First-principles data

- As3GeNi4Y2 [P-4m2, tetragonal]: DFT (r2SCAN) ε″ (interband, 0.5 eV) 59, ε″ (interband, 0.75 eV) 39, ε″ (interband, 1 eV) 26, ε″ (interband, 1.25 eV) 18, ε″ (interband, 1.5 eV) 16, ε″ (interband, 2 eV) 16
- BaIrCuAl5 intermetallic [Imm2, orthorhombic]: DFT (r2SCAN) ε″ (interband, 3 eV) 11, ε″ (interband, 5 eV) 6.4
- zirconium vanadium arsenide ZrVAs [I4/mmm, tetragonal]: DFT (r2SCAN) ε″ (interband, 0.5 eV) 46, ε″ (interband, 0.75 eV) 29, ε″ (interband, 1 eV) 29, ε″ (interband, 1.25 eV) 27, ε″ (interband, 1.5 eV) 25, ε″ (interband, 2 eV) 25
- MgAg5Ga intermetallic [P4/mmm, tetragonal]: DFT (r2SCAN) ε″ (interband, 0.5 eV) 46, ε″ (interband, 0.75 eV) 27, ε″ (interband, 1 eV) 24, ε″ (interband, 1.25 eV) 19, ε″ (interband, 1.5 eV) 14, ε″ (interband, 2 eV) 6.7